Simulation summary

formula; case; theory; remark; result
amorphous HfO2 with fluorine, reconstructed; recoil ejection of F from the surface, kick along the outward normal to the F atom, which has 2 F-Hf bonds to the surface and lies 1.66 Å below the highest atom, 1.19 nm² cell at 0 K, one trajectory after a recoil of 10.02 eV; r²SCAN molecular dynamics; a learned potential made the glass; "increase in potential energy at t = 5.45 fs 1.20 eV; increase in potential energy at t = 11.47 fs 3.32 eV; increase in potential energy at t = 17.28 fs 4.76 eV; increase in potential energy at t = 25.46 fs 5.71 eV; increase in potential energy at t = 34.97 fs 6.39 eV; increase in potential energy at t = 43.86 fs 6.80 eV"
trimethylsilylated α-cristobalite SiO2(101) (2.4 OSiMe3/nm², 2.4 OH/nm²); one impact of a neutral 50 eV Ar atom, incident along the normal, on a line that passes 1.79 Å from H 0.4 Å above the top and 1.19 Å from H 0.1 Å below the top, slab at 0 K, depths below the host's highest atom, negative above it; r²SCAN molecular dynamics; one trajectory, not a mean; increase in potential energy at t = 423 fs 15.99 eV
hydroxylated α-Al2O3(0001), with 15.3 bridging OH per nm², then modified (OH replaced by Br: 0.7 per nm²); recoil ejection of Br from the surface, kick along the outward normal to the Br atom, which has 1 Br-Al bond to the surface and is outermost, 1.37 nm² cell at 0 K, one trajectory after a recoil of 5.596 eV; r²SCAN molecular dynamics; -; "increase in potential energy at t = 14.8 fs 0.16 eV; increase in potential energy at t = 28.3 fs 0.43 eV; increase in potential energy at t = 43.3 fs 0.84 eV; increase in potential energy at t = 58.3 fs 1.31 eV; increase in potential energy at t = 74.8 fs 1.76 eV"